Calculations on RhAs2 [P21/c] (elements: metals) with r2SCAN yield a lowest antisite pair formation energy of 4.30 eV.
With r2SCAN, we obtain for the Au7Cu11Si2 (11-2) surface [Cm, No. 8] a surface energy per unit area of 1.21 J m-2.